- previously adsorbate-free (110) face of rutile-structure TiO2 loaded with 0.9 HF per square nanometer, in-plane supercell area: 1.15 nm2: r²SCAN+rVV10 (remark: from a provisional projection; sensitive to the slab's thickness) initial-state average ICOHP of the back bonds to Ti left unbroken, for surface O that gains 1 added H neighbours -6.06 eV, final-state average ICOHP of the unbroken back bonds to Ti of surface O atoms having 1 added H neighbours -3.58 eV